Computed values

| Compound | Symmetry | Method | Result |
|---|---|---|---|
| SrMnGe<sub>2</sub>O<sub>6</sub> | C2/c, no. 15 | r²SCAN+U | 46 component of the elastic stiffness tensor in Voigt notation -1.3 GPa |
| ZrGeTe3 | Pnma | r²SCAN+rVV10 | 44 component of the elastic stiffness tensor in Voigt notation 11.7 GPa; 55 component of the elastic stiffness tensor in Voigt notation 10.9 GPa; 66 component of the elastic stiffness tensor in Voigt notation 26.2 GPa |
| Ta2CoAl3 | P63/mmc | DFT-r2SCAN | 11 component of the elastic stiffness tensor in Voigt notation 344 GPa; 12 component of the elastic stiffness tensor in Voigt notation 95.0 GPa; 13 component of the elastic stiffness tensor in Voigt notation 99.2 GPa; 33 component of the elastic stiffness tensor in Voigt notation 341 GPa; 44 component of the elastic stiffness tensor in Voigt notation 135 GPa |
| Sr2CuGe2Si | Fmmm | DFT-r2SCAN | 11 component of the elastic stiffness tensor in Voigt notation 158 GPa; 12 component of the elastic stiffness tensor in Voigt notation 20.0 GPa; 13 component of the elastic stiffness tensor in Voigt notation 35.1 GPa; 22 component of the elastic stiffness tensor in Voigt notation 101 GPa; 23 component of the elastic stiffness tensor in Voigt notation 19.4 GPa; 33 component of the elastic stiffness tensor in Voigt notation 157 GPa |
| Ta7Nb | I4/mmm | DFT-r2SCAN | 11 component of the elastic stiffness tensor in Voigt notation 286 GPa; 12 component of the elastic stiffness tensor in Voigt notation 151 GPa; 13 component of the elastic stiffness tensor in Voigt notation 161 GPa; 33 component of the elastic stiffness tensor in Voigt notation 275 GPa; 44 component of the elastic stiffness tensor in Voigt notation 68.3 GPa; 66 component of the elastic stiffness tensor in Voigt notation 55.3 GPa |
| Sr2P6O17 | P21 | DFT-r2SCAN | 46 component of the elastic stiffness tensor in Voigt notation -1.4 GPa |
| Mg3Ta2O8 | Cmce | DFT-r2SCAN | 44 component of the elastic stiffness tensor in Voigt notation 57.0 GPa; 55 component of the elastic stiffness tensor in Voigt notation 83.7 GPa; 66 component of the elastic stiffness tensor in Voigt notation 48.8 GPa |
| HfVIr | Imma, no. 74 | DFT-r2SCAN | 11 component of the elastic stiffness tensor in Voigt notation 324 GPa; 12 component of the elastic stiffness tensor in Voigt notation 124 GPa; 13 component of the elastic stiffness tensor in Voigt notation 216 GPa; 22 component of the elastic stiffness tensor in Voigt notation 451 GPa; 23 component of the elastic stiffness tensor in Voigt notation 125 GPa; 33 component of the elastic stiffness tensor in Voigt notation 342 GPa |